purple plague (AuAl₂) (space group Fm3̄m, #225), isolated [110] wire in vacuum, 1.49 nm in diameter,, 41 atoms per repeat, as Al27Au14, 300 K, current along the wire | RPBE on rescaled r2SCAN geometries (remark: not checked against measurements; partly reconstructed from the ideal cut) | ballistic conductance 11.4 G₀ | ballistic conductance per cross-sectional area 0.493 ×10¹⁵ S/m² | ratio to the bulk's ballistic conductance per area 0.706 | ratio to the bulk's conductivity (at the same constant relaxation time) 0.485
HfN (space group Fm-3m), free-standing 0.64 nm thick (110) film, 4 atomic layers, 300 K, current along [001] | PBEsol + non-self-consistent spin-orbit coupling on rescaled r2SCAN geometries (remark: not checked against measurements; functionals differ widely on its moments; very sensitive to the Fermi level; run without spin, though it may be magnetic) | ballistic conductance per width 4.14 G₀/nm | ballistic conductance per cross-sectional area 0.506 ×10¹⁵ S/m² | ratio to the bulk's ballistic conductance per area 0.482 | ratio to the bulk's conductivity (at the same constant relaxation time) 0.261
wurtzite ZnO (space group P63mc), Ag on Zn's site next to Li on Zn's site, charge -1, spin 1/2, about Cs symmetry, nucleus: O with 3 Zn at 1.94 to 1.95 Å and 1 Ag at 2.31 Å, 2.31 Å from the atom with the most spin, mean of 2 alike | HSE06 | principal ¹⁷O hyperfine value (smallest in size) -9.18 MHz | principal ¹⁷O hyperfine value (middle in size) -9.26 MHz | principal ¹⁷O hyperfine value (largest in size) -49.9 MHz | core-polarization part of the isotropic ¹⁷O hyperfine coupling 11.4 MHz
monoclinic hafnia (space group P2₁/c, #14), titanium-vacancy pair (Ti_Hf–V_O), on the O site with 4 Hf neighbours at a mean 2.20 Å, net spin 1 μB at charge -1 and 2 μB at charge -2 | DD-r2SCAN (remark: the host also self-traps holes; such values missed their lab check) | emission width at 0 K (hole capture at charge -2) 0.51 eV
CdTe (F-43m) with N on 6.25% of the Te sites (9.0×10²⁰ cm⁻³), periodic array of neutral dopants, at the undoped r2SCAN+rVV10 lattice, no spin-orbit coupling | LAK on r2SCAN geometries (remark: the same calculation in HSE06 missed its lab check) | rise of the absorption edge -0.036 eV | optical effective mass of the holes 0.708 m_e | unscreened plasma energy 1.33 eV
carbon (C) (space group Fd3̄m, #227), beryllium-tin pair (Be_C–Sn_C), in its lowest form at each charge | r2SCAN | relaxation volume (charge 0) 16.2 Å³ | slope of the formation energy with tensile biaxial strain in the (001) plane (charge 0) -812 meV/% | slope of the formation energy with tensile strain under uniaxial stress along [110] (charge 0, minimum over orientations) -514 meV/% | slope of the formation energy with tensile strain under uniaxial stress along [110] (charge 0, maximum over orientations) -287 meV/%
a single Mo adatom on monolayer 1T-SnS2, unreacted with the surface | PBEsol (remark: the same calculation in r2SCAN+rVV10 missed its lab check) | binding energy against the free atom (positive if bound) 5.82 eV
intermediate of the gas-phase oxidative addition RhCp + PH3 → RhH(PH2)Cp, triplet, with both the old and the new bonds | r2SCAN-D4//ωB97X-D3(BJ) (remark: not checked against measurements) | enthalpy at 298 K relative to the separated reactants -157.0 kJ/mol
tantalum disilicide (TaSi₂) (space group P6₂22, #180), isolated 0.66 nm thick (0001) slab, 3 atomic layers | PBEsol + non-self-consistent spin-orbit coupling on rescaled r2SCAN geometries | density of states at the Fermi level 0.960 states/(eV atom)
Ge(100)-(2×1) with one OH and one H coadsorbed on each dimer in a non-alternating arrangement along the row, F atom (bonded to Ge of the surface; F-surface Ge 1.74 Å) of reacted ClF3 (split into ClF (with no bond to the surface) and 2 × F (on Ge)), coverage 0.78 per nm² | r2SCAN+rVV10 (remark: other products may be lower) | height above the adsorbate-free surface's top heavy atom 0.1 Å
antipolar Pbca Hf₀.₅Zr₀.₅O₂ co-doped with 3.12% Y on the cation sublattice and 1.56% F on the anion sublattice, stress-free, one quasi-random Zr16Hf15YO63F cell | r2SCAN (remark: not checked against measurements) | energy relative to the polar Pca21 phase -11.4 meV per formula unit
a-InZnO (In:Zn = 2:1), In atom (bonded to 5 O at 2.05 to 2.22 Å), defect-free, quenched sample 8 | HSE06 on r2SCAN geometries (remark: such values missed their lab check, which had only other elements; a learned potential made the glass) | quadrupole coupling C_Q of ¹¹⁵In 268 MHz
gaseous Mo(EtCp)(CO), name: carbonyl(ethylcyclopentadienyl)molybdenum | binary-encounter-Bethe (BEB) theory on G0W0 levels//ωB97X-D3(BJ) (remark: not checked against measurements) | total electron-impact ionization cross section at 8 eV 0.863 Å² | total electron-impact ionization cross section at 10 eV 2.34 Å² | total electron-impact ionization cross section at 12 eV 4.03 Å² | total electron-impact ionization cross section at 15 eV 7.32 Å² | total electron-impact ionization cross section at 20 eV 13.4 Å² | total electron-impact ionization cross section at 30 eV 21.6 Å²
FeCl2(10-14), reaction Fe(en)* + 2 Cl* → Fe vacancy + FeCl2(en)(g) (en = ethylenediamine) at a top Fe atom (originally bonded to 5 Cl), 1.50 nm² cell | HSE06-D3(BJ)//r2SCAN+rVV10 (remark: not checked against measurements; includes a rearrangement of the surface; the vacancy's form may be peculiar to r2SCAN+rVV10) | desorption energy of the etch product 3.26 eV
bare AlN(10-10), C atom (in C4H12N2Sn; bonded to 3 H and N; C-N 1.44 Å; one of 2 alike) of reacted Sn(NMe2)4 (split into C4H12N2Sn (on Al and N), C2H6N (on Al and N) and C2H6N (on Al)), coverage 0.59 per nm² | HSE06 ΔSCF on r2SCAN+rVV10 geometries (remark: its lab check passed, but had no case like this; other products may be lower) | core-level C 1s binding energy (from the vacuum level of the adsorbate-free surface, calibrated to one measured line) 289.67 eV
SiHCl₃ adsorption on GaN(0001) covered by NH₂ on 0.75 and NH₃ on 0.25 of the top Ga atoms, coverage 0.95 per nm², intact | rev-vdW-DF2//r2SCAN+rVV10 (remark: not checked against measurements; the slab has an unscreened polarization field) | adsorption energy (negative if bound) -0.33 eV
h-boron nitride, boron vacancy, net spin 2 μB at charge -1 and 1 μB at charge -2 | DD-r2SCAN (remark: other motions may carry the capture; one vibration describes it poorly; the carrier changes its orbital on the way; such barriers missed their lab check, and real ones can be far lower) | Marcus capture barrier (electron capture at charge -1) 0.17 eV
substitutional Sb solute at the (221)[11̄0] Σ9 symmetric tilt grain boundary of fcc Cu, one Sb atom per 0.39 nm² of boundary, pulled along its normal at 0 K with the lateral lattice held, 80-site bicrystal 5.1 Å across at its narrowest with boundaries 12 Å apart, strain counted from the clean bicrystal's length | r2SCAN | distance between the Cu-Cu neighbours that the load stretches most (at 0% strain) 2.57 Å | radius of the largest void, to the nearest nucleus (at 0% strain) 2.0 Å
scission of surface-bound CHC(C)O into surface-bound CCO and CH on the Al/Ru termination of RuAl(110) | optB88-vdW//rev-vdW-DF2 (remark: not checked against measurements) | reaction energy (each species adsorbed separately) -0.82 eV
gaseous ZrCl3, name: zirconium trichloride | binary-encounter-Bethe (BEB) theory on G0W0 levels//ωB97X-D3(BJ) (remark: not checked against measurements) | total electron-impact ionization cross section at 70 eV 14.7 Å² | total electron-impact ionization cross section at 100 eV 14.0 Å² | total electron-impact ionization cross section at 200 eV 10.8 Å² | total electron-impact ionization cross section at 500 eV 6.19 Å² | total electron-impact ionization cross section at 1000 eV 3.71 Å²
ordered Hf₀.₅Zr₀.₅O₂ (space group P1̄, #2), fluorine in an interstitial position, an ordered alloy | HSE06 (remark: the guest may have taken a host atom's site) | distance from the F atom to its nearest neighbour, Hf (charge +3) 2.16 Å
a-GaZnO (Ga:Zn = 1:1), Zn atom (neighbours O at 1.93, 1.99 and 2.00 Å; H at 1.70 Å; nearest metal Zn at 2.80 Å; 1.7 Å from the defect) at an O vacancy holding one H (charge 0; as H on metal; the missing O was bonded to 1 Ga and 2 Zn; nearest metals Zn at 1.6 Å, Ga at 1.9 Å, Zn at 1.9 Å, Ga at 3.3 Å and Ga at 3.4 Å) | LAK on r2SCAN geometries (remark: a learned potential made the glass; this form is never the stable one in HSE06) | net s spin on the atom (in its PAW sphere) 0.011 electrons | net p spin on the atom (in its PAW sphere) 0.013 electrons | net d spin on the atom (in its PAW sphere) 0.005 electrons
vapor-phase SiF₂ insertion into a bond of SiH₂I₂ producing SiH₂ISiF₂I | ωB97M-V//ωB97X-D3(BJ) | reaction enthalpy at 298 K -115.5 kJ/mol | Gibbs energy of reaction at 100 °C and 1 bar -55.6 kJ/mol | Gibbs energy of reaction at 200 °C and 1 bar -39.1 kJ/mol | Gibbs energy of reaction at 300 °C and 1 bar -22.6 kJ/mol | Gibbs energy of reaction at 400 °C and 1 bar -6.3 kJ/mol
Al(CH3)F2 adsorbed on Al-terminated NiAl(100) | RPBE//rev-vdW-DF2 (remark: the same calculation in rev-vdW-DF2 missed its lab check) | adsorption energy (negative if bound) -1.84 eV | formation energy (against Al(s), CH4(g), HF(g) and H2(g)) -3.71 eV